DFT-r2SCAN run on Ag_Al at the Σ3 (112)[1-10] STGB in CsCl-type RhAl, most stable site, one solute atom per 0.87 nm² finished: shortest Ag-Al distance from the solute = 2.48 Å, shortest Ag-Rh distance from the solute = 2.68 Å, Bader charge of the Ag solute = -0.33 e, Voronoi volume of the Ag solute = 14.7 Å³